Calculations on intermetallic Pt5FeZn4 in P4/mmm, #123 with LDA yield a net magnetic moment of 0.35 μB per atom.
Calculations on intermetallic VPd6In in P4/mmm, #123 (at a pressure of 10 GPa) with PBEsol+SOC yield a net magnetic moment of 0.03 μB per atom.